First-principles data

Immm V3B4(112) on P63mc CdSe(10-10); r2SCAN+rVV10 with HSE06 band edges (remark: this method failed a lab check: a barrier's change between two metals on one substrate); ΦBn: -0.228 eV; ΦBp: 1.69 eV
full-Heusler Co₂FeAl(111)/α-CaF₂(111) junction; r2SCAN+rVV10 (remark: this method failed a lab check: work of separation); work of interfacial separation: 1.21 J/m²
cubic RbBr(110)/cubic La₂O₃(110) junction; r2SCAN+rVV10; work of interfacial separation: 0.435 J/m²; shortest interfacial contact distance: 2.78 Å; interface dipole potential step ΔV: 0.468 eV
cubic AlP(110)/tetragonal CdGeAs₂(100) junction; r2SCAN+rVV10; work of interfacial separation: 0.912 J/m²; shortest interfacial contact distance: 2.35 Å; interface dipole potential step ΔV: 0.603 eV